Calculated properties

When the etch step (*Si)GeBr3 + HBr(g) → *SiH + GeBr4(g) (HBr breaking the last Ge-Si back bond) on Si(111), with one H on each top Si atom (1.15 nm² cell) is calculated with transition-state theory on r²SCAN+rVV10 (remark: this method missed its lab check on barriers), the log base 10 of the number of barrier crossings per second per open site from the gas at 25 °C and 1 Torr is -28.2, the log base 10 of the number of barrier crossings per second per open site from the gas at 250 °C and 1 Torr is -14.8, the log base 10 of the number of barrier crossings per second per open site from the gas at 600 °C and 1 Torr is -7.6, the common logarithm of the rate coefficient in s⁻¹ for crossing the barrier from the adsorbed state at 25 °C is -22.4 and the common logarithm of the rate coefficient in s⁻¹ for crossing the barrier from the adsorbed state at 250 °C is -7.6. We ran r2SCAN meta-GGA on an O atom (bonded to 1 In, 1 Ga and 1 Zn; 3.43 Å from the defect) at an O vacancy (charge 0; the missing O was bonded to 1 In and 2 Ga; nearest metals In at 1.3 Å, Ga at 1.8 Å, Ga at 2.4 Å, In at 3.3 Å and Zn at 3.5 Å) in amorphous In-Ga-Zn-O (In:Ga:Zn = 2:3:1) (remark: such values missed their lab check; a learned potential made the glass) and found that its ¹⁷O NMR quadrupolar coupling parameter C_Q is 4.59 MHz and its quadrupolar asymmetry parameter ηQ is 0.11. When a substitutional N atom in diamond (carbon) (net spin 1 μB at charge 0 and 0 μB at charge -1) is calculated with DD-r²SCAN (remark: such values missed their lab check), the FWHM at 0 K of the luminescence from hole capture by a centre of charge -1 is 0.38 eV. When an O atom (bonded to 4 Zn; 3.26 Å from the defect) at an O vacancy with one H 2.9 Å away (charge -1; as H on metal; the missing O was bonded to 4 Zn; the metals nearest to the vacant site are Zn at 1.1 Å, Zn at 1.6 Å, Zn at 2.2 Å, Zn at 3.2 Å and Zn at 3.3 Å) in amorphous In-Ga-Zn-O (In:Ga:Zn = 1:1:4) is calculated with LAK on r²SCAN geometries (remark: such values missed their lab check; a learned potential made the glass; metals trap two of the electrons, and in HSE06 such forms are almost never as stable as charge +1; includes a lasting rearrangement of the glass), the ¹⁷O NMR quadrupolar coupling parameter C_Q is -2.08 MHz. We ran PBE0-D3(BJ)//ωB97X-D3(BJ) on the gas-phase dissociative ionization e⁻ + LaCp2(SH) → LaCp(SH) + Cp⁺ + 2 e⁻ (remark: not checked against measurements) and found that its 0 K thermochemical threshold energy is 12.57 eV. When an In atom occupying a Zn lattice site neighboring an Ag atom occupying a Zn lattice site in wurtzite zinc(II) oxide (space group P6_3mc, #186) (charge +1, spin 1/2, about C1 symmetry, nucleus: O with 3 Zn at 1.94 to 1.99 Å and 1 Ag at 2.06 Å, 2.06 Å from the atom with the most spin) is calculated with r²SCAN on HSE06 geometries (remark: in a test radical the isotropic part was over 25% off the all-electron value), the isotropic ¹⁷O HFCC is -25.8 MHz and the uniaxial hyperfine constant b of the oxygen-17 nucleus (A∥ = a + 2b) is -24.5 MHz. When Sn–N bond breaking by HF2⁻(aq) in the SnF3-NHSn(OH)3 cluster model of an oxidized Sn nitride surface (3 further explicit waters, etchant at 1 mol/L, a path on which the metal first binds the new group) is calculated with B3LYP-D4/C-PCM (remark: this method missed its lab check; the metal has fewer neighbors than in many solids, so may react far more easily than its film; the metal may hold too few waters; ωB97M-V's barriers on metals are below measured ones; forms with a further bridge, which can be much lower, were left out), the ΔG(lower → upper point) at T = 25 °C using the barrier-determining pair from ωB97M-V is 115.3 kJ/mol. We ran transition-state theory on HSE06-D3(BJ)//r²SCAN+rVV10 on the etch step CF3I(g) → CF3 (on 1 O) + I (on 2 Hf), with the surface's O-Hf and Hf-O formed, and O-Hf and Hf-O parted (CF3I breaking its C-I bond) on uncovered monoclinic HfO2 (001) (1.06 nm² cell) (remark: not checked against measurements; the surface is metastable, as it has a lower form) and found that its log10 of the rate in s⁻¹ at which a free site reacts over the barrier with the gas at 1 Torr, 250 °C is -10.0, its log10 of the rate in s⁻¹ at which a free site reacts over the barrier with the gas at 1 Torr, 600 °C is -5.5, its log10 of the unimolecular rate constant in s⁻¹ at 25 °C, adsorbed state to transition state is -19.2, its log10 of the unimolecular rate constant in s⁻¹ at 250 °C, adsorbed state to transition state is -5.7 and its log10 of the unimolecular rate constant in s⁻¹ at 600 °C, adsorbed state to transition state is 1.6. We ran HISS on N in an interstitial position in m-zirconium oxide (net spin 1 μB at charge +2 and 0 μB at charge +1) (remark: such values missed their lab check) and found that its Eem for electron capture at q = +2 (vertical, if radiative) is 1.25 eV and its vertical electron photoionization energy of the defect in charge state +1 is 5.35 eV. We ran HSE06 + transition-state theory with a kT/h prefactor on a threefold As with two Ga and one As neighbour, carrying a dangling bond, near the interface of Al2O3 on As-terminated GaAs(001) (1.6 Å into the GaAs from interface 2, the lower As-terminated (001) face of GaAs against Al2O3, total charge +1, reaction: As-H + H on an anion → bare As + H2) (remark: one path at one site in one model; the bonds that change differ from those named; an end point may not be fully relaxed; more than one step, with one saddle converged; not checked against measurements) and found that its base-10 logarithm of the zero-point-corrected forward rate in s⁻¹ at 125 °C is 4.0 and its base-10 logarithm of the zero-point-corrected forward rate in s⁻¹ at 400 °C is 7.9. When the reaction Sn(dmae)3* + F* → Sn vacancy + SnF(dmae)3(g) (dmae = 2-dimethylaminoethoxide) at a top Sn atom (originally bonded to 5 O and 1 F) on rutile-structured SnO2(110) after surface fluorination to 9.3 F/nm² (1.29 nm² cell) is calculated with HSE06-D3(BJ)//r²SCAN+rVV10 (remark: not checked against measurements; a state may be metastable; crowded by its periodic images; sensitive to the slab's thickness), the E_des(etch product) is 4.08 eV. When the gas-phase dissociative electron attachment e⁻ + MoO2Cl2(thf) → MoOCl2(thf) + O⁻ (thf: tetrahydrofuran) is calculated with B2GP-PLYP-D3(BJ)//ωB97X-D3(BJ) (remark: not checked against measurements; a ground state's spin is unsure), the 0 K thermochemical threshold energy is 4.60 eV. We ran HSE06 on r²SCAN+rVV10 geometries on 2H-WSe2 (space group P63/mmc) with Te replacing 2.08% of the Se atoms (6.7×10²⁰ cm⁻³) (bulk layered crystal, periodic array of neutral dopants, at the undoped r2SCAN+rVV10 lattice, no spin-orbit coupling) (remark: this method missed its lab check) and found that its theoretical change in Eg with doping (host-like valence edge to host-like conduction edge) is -0.019 eV. We ran RPBE on diffusion of the interstitial H along the coincidence interface of Si-terminated CoSi2(111) with Si-terminated 3C-SiC(111) (matched at 9:13 surface cells, rotated by 13.9°, SiC strained by 1.5% and 1.5%) (remark: the same calculation in r2SCAN missed its lab check; an idealized interface) and found that its migration barrier along [-101] is 1.16 eV, its migration barrier along [1-21] is 1.16 eV, its migration barrier along the easiest direction, referenced to bulk is 0.95 eV and its migration barrier in the easiest direction minus the bulk's, plus the segregation energy is -0.10 eV. We ran CCSD(T)//ωB97X-D3(BJ) on the gas-phase dissociative electron attachment e⁻ + GaMe(OtBu) → GaMe + OtBu⁻ (remark: not checked against measurements) and found that its 0 K thermochemical threshold energy is 0.58 eV. We ran transition-state theory with Eckart tunneling on PW6B95-D3(BJ)//ωB97X-D3(BJ) on the gas-phase protolysis Hf(N(CH3)2)3Cp + CH3OH → Hf(N(CH3)2)3(CH3O) + CpH (remark: the same calculation in ωB97M-V missed its lab check on rates; part of the path wasn't followed, so the barrier may be higher) and found that its log₁₀ of the second-order rate constant (cm³ molecule⁻¹ s⁻¹) in the infinite-pressure limit at 100 °C is -23.1, its log₁₀ of the second-order rate constant (cm³ molecule⁻¹ s⁻¹) in the infinite-pressure limit at 200 °C is -21.4, its log₁₀ of the second-order rate constant (cm³ molecule⁻¹ s⁻¹) in the infinite-pressure limit at 300 °C is -20.3 and its log₁₀ of the second-order rate constant (cm³ molecule⁻¹ s⁻¹) in the infinite-pressure limit at 400 °C is -19.4. We ran B3LYP-D4/C-PCM on the third transition state in the aqueous cleavage of the Ti-O bond of Ti(OH)3-OTi(OH)3 (a cluster model of TiO2) by HF2⁻ with NH4⁺ (3 further explicit waters, etchant at 1 mol/L, its parts already together, a path on which the metal first binds the new group; at this point: H transfer) and found that its d(Ti–O) for the bond to the leaving group is 1.933 angstrom and its imag. freq. (abs. value) is 662 cm⁻¹. We ran LAK on r²SCAN geometries on 3C-SiC (F-43m) with S on 1.56% of the Si sites (7.6×10²⁰ cm⁻³) (periodic array of neutral dopants, at the undoped r2SCAN lattice, site symmetry -43m, no spin-orbit coupling) (remark: not checked against measurements; another form is close in energy, and other methods may prefer it) and found that its height of the Fermi level above the conduction band bottom is 0.555 eV. When a lattice Al atom given an initial recoil energy in aluminium arsenide (space group F-43m, #216) (bonded to 4 As, 144-atom cell at 0 K, kicked along [0.27 -0.77 1], 48° from pointing at a bonded neighbour, on a line that passes 1.0 Å from the Al atom 3.9 Å ahead, one trajectory after a recoil of 10.9 eV) is calculated with r²SCAN molecular dynamics, the number of surviving Al vacancies is 1, the number of surviving As vacancies is 0.00, the residual misplaced atom count (interstitial, shifted or anti-site) is 1, the number of same-species replacements is 0.00 and the final PKA displacement is 4.8 angstrom. We ran HSE06 ΔSCF on r²SCAN+rVV10 geometries on a Cl atom (no bond to the surface; accepting 3 H bonds from N) of reacted HCl (split into Cl (with no bond to the surface) and H (on N)) on (101) facet of SiO2 in the α-cristobalite phase capped with 4.9 NH2 per nm² (coverage 0.61 per nm²) (remark: not checked against measurements; one of several forms of this termination; the surface is metastable, as it has a lower form; other products may be lower) and found that its ΔBE(Cl 2p3/2) vs. Cl bonded to H in HCl(g) is -6.11 eV. When Rh(CH2CHCH2)3 adsorbed on the Rh(211) surface precovered with 2.2 × 10^14 CH2CHCH2/cm² (1.78 nm² cell) is calculated with rev-vdW-DF2, the q_ads (Bader) is -0.46 e, the adsorption-induced work function change is -0.19 eV and the highest harmonic wavenumber of the adsorbate is 3098 cm⁻¹. We ran transition-state theory on PBEsol with r²SCAN+rVV10's prefactor on a single Zn adatom at a B step (with a triangular microfacet) of Au(111) (remark: the same calculation in r2SCAN+rVV10 missed its lab check on barriers) and found that its hop frequency per pathway for crossing the descending step at 25 °C is 3.4e+09 s⁻¹, its hop frequency per pathway for crossing the descending step at 100 °C is 1.2e+10 s⁻¹ and its hop frequency per pathway for crossing the descending step at 250 °C is 5.6e+10 s⁻¹. When an additional Cl atom in a-Ir45Ta55 (in one cell, at the highest saddle of the easiest endless path, with nearby atoms Ir 2.27, Ta 2.31, Ta 2.34, Ta 2.40, Ta 2.49, Ta 2.90 Å away, without zero-point energy) is calculated with r2SCAN meta-GGA (remark: not checked against measurements; a site's energy may be too low, if the glass itself settled; a most stable site has a host atom moved to another place, and a lower one may have been missed; for H in metallic glasses such barriers are mostly above the measured ones; a learned potential made the glass), the diffusion activation energy ED is 2.73 eV. We ran PBE0-D3(BJ)/SMD//B3LYP-D4 on the attack of aqueous F⁻ that breaks the Si–Si bond of the SiGe cluster model Si(OH)3-Si(SiH3)(GeH3)2 (3 further explicit waters, etchant at 1 mol/L, associative path) (remark: this method missed its lab check) and found that its Gibbs free energy of the reactant complex relative to the separated reactants at 25 °C is 10.0 kJ/mol, its ΔG_TS1 relative to the sum of the isolated reactants (Si–F bond making, T = 25 °C) is 44.0 kJ/mol, its ΔG of the first intermediate (adduct) vs. separated reactants at 25 °C is 28.9 kJ/mol, its Gibbs free energy of TS2 (Si–Si bond cleavage) relative to the separated reactants at 25 °C is 33.5 kJ/mol, its Gibbs energy of the 2nd intermediate with respect to the infinitely separated reactants at 25 °C (bond ruptured, new group attached to the centre) is -8.1 kJ/mol and its ΔG(TS3, H transfer) vs. separated reactants at 25 °C is 9.0 kJ/mol.